We ran PET-OMat-S (machine-learned potential) on trigonal Ti₄WCN₄ (space group P3m1, trigonal) and found that its elastic constant C44 is 92.01 GPa, its Poisson's ratio (Hill average) is 0.262, its longitudinal speed of sound in a polycrystal is 7.994 km/s, its transverse speed of sound in a polycrystal is 4.539 km/s and its elastic Debye temperature is 695.3 K.
When trigonal AgCu₂Sn (space group P3m1, trigonal) is calculated with MACE-MPA-0 (machine-learned potential), the elastic constant C44 is 16.57 GPa, the Poisson's ratio (Hill average) is 0.418, the longitudinal speed of sound in a polycrystal is 3.217 km/s, the transverse speed of sound in a polycrystal is 1.208 km/s and the elastic Debye temperature is 157.2 K.